Calculated properties

r2SCAN+rVV10 shifted to the HSE06 gap gives orthorhombic CsCeMnSe3 in Cmcm, orthorhombic a photon energy at which the direct absorption coefficient reaches 1 μm⁻¹ of 3.00 eV, a computed E_onset − E_g of 0.04 eV, a photon energy at which the direct absorption coefficient reaches 10 μm⁻¹ of 4.68 eV, an α_dir(589 nm) of 0.00 per μm and an ideal PCE at 0.5 μm absorber thickness (direct transitions only) of 3.3 %.